Calculated properties

1. Ga2SeS (P63mc), +1% uniaxial strain along [1-100]: PBE+D3(BJ) calculated band gap 1.11 eV
2. TaSn3Se5Te3 (Pm, No. 6): DFT-LDA calculated band gap 0.00 eV
3. AlB3N3P (Cm, No. 8): HSE06@PBE calculated band gap 1.40 eV
4. CoNi4Si10 (I4/m, No. 87), ε_biax = -1% in the (001) plane: MACE-MPA-0 (machine-learned potential) volume 13.2 Å³/atom
5. HfTi2NbN4 (P2/m): PET-MAD-S 1.6 (machine-learned potential) volume 10.4 Å³/atom
6. TiMoTe4, free-standing 2D crystal, using the WMoTe4 cell parameters: DFT (PBEsol) density of states within about 0.2 eV of the Fermi level 0.812 states/eV per atom
7. PdAuSn4Sb4 (C222, No. 21), +2.4% [010] uniaxial strain: DFT (PBE) volume 26.8 Å³/atom
8. HfGeSiN4 (Cm, No. 8): PET-OMAD-S (machine-learned potential) energy of formation -0.82 eV/atom
9. Pt2SbAs (P-6m2): DFT (PBEsol) lattice constant a 4.033 Å, lattice constant c 5.438 Å, density 12.72 g/cm³, mean distance to the nearest neighbour 2.677 Å, shortest distance from As to its first shell of neighbours 2.681 Å, longest distance from As to its first shell of neighbours 2.681 Å
10. sodium selenide (P6_3/mmc, No. 194), at 0.5 GPa: MACE-MPA-0+D3(BJ) (machine-learned potential) bulk modulus 35 GPa
11. HfZrSe2Te2 (P2/m): rVV10 volume 28.9 Å³/atom
12. ordered Ta0.25Nb0.75As0.5P0.5 (Pmm2, No. 25): SevenNet-l3i5 (machine-learned potential) energy of formation -0.80 eV/atom